Simulation summary

BEEF-vdW predicts that a neutral Se monovacancy (V_Se) (next to 1 Mo and 2 Nb) in a sheet of NbMo₂Se₆ (27 atoms per supercell) (remark: doubtful) has an electron work function of 5.6 eV.